Calculated properties

VGaO2 [R-3m, no. 166], (11-20) face, 4.1 Å thick film
functional: PBEsol
γ_surf: 1.21 J m⁻²